Relaxed structures from a DFT study of the aqueous oxidation of the Ge-Si bond of Ge(SiH3)3-SiH3 (a cluster model of SiGe) by H2O2 with NH3; 3 further explicit waters, its parts already together, multistep oxidation

They can include metastable forms and fragments. Learned potentials proposed many of the starting structures.

The reactants' complex (1 Ge, 23 H, 1 N, 5 O and 4 Si atoms, singlet), relaxed in B3LYP-D4 in a continuum of water:
34
pbc="F F F"
Si -1.508 -1.76 3.702
Ge -0.491 -0.44 1.984
Si -1.767 -0.744 -0.014
Si 1.754 -1.209 1.692
Si -0.511 1.84 2.708
O 1.564 0.322 -3.634
O 1.913 -0.033 -2.28
N 0.906 -2.481 -2.107
O -0.872 1.479 -3.486
O 1.634 2.186 -0.722
O -0.97 2.831 -1.105
H -2.912 -1.328 3.933
H -0.757 -1.617 4.977
H -1.517 -3.197 3.319
H -1.069 -0.202 -1.201
H -2.002 -2.197 -0.227
H -3.084 -0.07 0.123
H 1.754 -2.589 1.14
H 2.499 -0.326 0.759
H 2.463 -1.223 2.999
H -1.855 2.437 2.492
H 0.496 2.65 1.977
H -0.197 1.903 4.16
H 0.667 0.75 -3.539
H 1.511 -0.98 -2.174
H 0.887 -2.871 -1.161
H 1.461 -3.124 -2.676
H -0.052 -2.525 -2.463
H -1.533 0.772 -3.419
H -0.97 1.992 -2.643
H 1.884 1.967 0.187
H 1.729 1.341 -1.228
H -0.021 2.652 -0.881
H -1.033 3.794 -1.193

The products' complex (1 Ge, 23 H, 1 N, 5 O and 4 Si atoms, singlet), relaxed in B3LYP-D4 in a continuum of water:
34
pbc="F F F"
Si 0.433 2.311 -2.039
Ge 1.604 0.436 -1.089
Si 1.182 -1.586 -2.315
Si 3.95 0.889 -0.871
Si -0.538 -3.221 0.909
O 1.041 0.209 0.647
O -0.801 -1.629 0.833
N -2.142 -0.311 2.718
O -2.656 1.854 0.882
O -2.429 -0.339 -0.806
O -0.072 2.408 1.715
H -1.027 2.048 -2.111
H 0.947 2.54 -3.415
H 0.664 3.537 -1.233
H 1.669 -2.763 -1.553
H 1.915 -1.508 -3.606
H -0.266 -1.751 -2.598
H 4.159 2.057 0.026
H 4.653 -0.287 -0.295
H 4.531 1.196 -2.203
H -1.307 -3.86 2.023
H 0.9 -3.554 1.145
H -0.938 -3.932 -0.343
H 0.343 -0.518 0.718
H -1.584 -0.904 2.013
H -2.481 0.535 2.213
H -2.936 -0.842 3.086
H -1.541 -0.026 3.498
H -2.556 1.165 0.184
H -1.739 2.154 1.083
H -1.979 -0.203 -1.653
H -1.791 -0.878 -0.25
H 0.406 3.167 1.348
H 0.385 1.605 1.339

An intermediate (1 Ge, 23 H, 1 N, 5 O and 4 Si atoms, singlet), relaxed in B3LYP-D4 in a continuum of water:
34
pbc="F F F"
Si 2.387 -0.523 -1.271
Ge 1.591 -1.326 0.833
Si 3.506 -2.02 2.089
Si 0.38 -3.338 0.376
Si 0.193 0.089 2.192
O 0.565 1.831 -0.103
O -0.456 1.057 0.573
N -1.721 -0.299 -1.434
O -3.211 2.079 -1.908
O -0.51 2.688 -2.581
O -2.606 2.675 0.671
H 1.279 -0.186 -2.203
H 3.203 -1.583 -1.93
H 3.263 0.669 -1.121
H 3.106 -2.804 3.289
H 4.29 -0.845 2.561
H 4.422 -2.872 1.281
H -0.815 -3.058 -0.468
H 1.208 -4.347 -0.34
H -0.1 -3.963 1.639
H 0.759 1.403 2.629
H -1.279 -0.19 2.255
H 0.546 -0.676 3.487
H 0.722 2.572 0.511
H -2.191 -1.147 -1.101
H -2.42 0.394 -1.767
H -1.088 -0.547 -2.2
H -1.175 0.151 -0.645
H -3.152 2.36 -0.958
H -4.075 2.375 -2.232
H -1.473 2.557 -2.467
H -0.129 2.407 -1.722
H -1.813 2.072 0.709
H -3.207 2.344 1.355

An intermediate (1 Ge, 23 H, 1 N, 5 O and 4 Si atoms, singlet), relaxed in B3LYP-D4 in a continuum of water:
34
pbc="F F F"
Si -0.625 -3.187 1.682
Ge 0.763 -1.764 0.314
Si 2.025 -3.573 -0.667
Si 2.362 -1.315 2.065
Si -0.778 1.816 2.437
O -2.082 2.143 0.269
O -0.743 2.301 0.811
N 1.12 1.455 -1.208
O -1.872 -0.037 -1.146
O -1.949 3.724 -2.058
O -0.862 1.512 -3.231
H -1.431 -2.404 2.671
H -1.632 -3.938 0.87
H 0.07 -4.236 2.497
H 1.229 -4.325 -1.688
H 2.547 -4.625 0.263
H 3.23 -3.082 -1.407
H 3.518 -0.498 1.577
H 1.77 -0.514 3.182
H 2.986 -2.503 2.732
H 0.619 2.046 2.859
H -1.168 0.394 2.529
H -1.731 2.67 3.18
H -1.551 0.34 -1.997
H -0.888 1.466 -4.199
H 2.067 1.833 -1.315
H 0.589 1.507 -2.102
H 0.592 1.971 -0.483
H -1.107 -0.548 -0.79
H -2.006 1.27 -0.253
H -2.836 4.009 -2.326
H -2.077 3.276 -1.192
H -1.307 2.359 -2.974
H 1.157 0.462 -0.901
